Simulation summary

crystal, theory, "d_reactant(Si-Cl), leaving ligand [angstrom]", Wiberg-Mayer bond order to the leaving group (total), k_rel (relaxed force constant) of the bond undergoing dissociation [N/m], Bader fragment charge of the leaving ligand before dissociation [e], electronic dissociation energy to unrelaxed fragments [kJ mol⁻¹]
the gas-phase reaction SiCl2 → SiCl + Cl, PBE0-D3(BJ), 2.078, 1.06, 239, -0.75, 435
gas-phase reaction SiCl(NMe2)3 → Si(NMe2)3 + Cl, PBE0-D3(BJ), 2.093, 0.78, 212, -0.80, 499